Calculated properties

Calculations on L12 Ni3Ge (Pm-3m, cubic) with DFT (r2SCAN) yield a r2SCAN full-QHA average linear CTE at 300 K of 13.2 ×10⁻⁶ K⁻¹, a proportion of the positive part of the thermal expansion coefficient α at 300 K cancelled by phonons with Grüneisen parameter γ < 0, from the r2SCAN functional of 0.00 % and a Young's modulus × (r2SCAN average linear CTE at 300 K)² of 38.5 J/(m³ K²).
With DFT (r2SCAN), we obtain for NiLaAsO6 (P6322, hexagonal) a r2SCAN full-QHA average linear CTE at 300 K of 4.4 ×10⁻⁶ K⁻¹, a minimum eigenvalue of the thermal expansion tensor at T = 300 K calculated with r2SCAN of 1.4 ×10⁻⁶ K⁻¹ and a highest linear thermal expansivity over all directions at 300 K from r2SCAN of 5.7 ×10⁻⁶ K⁻¹.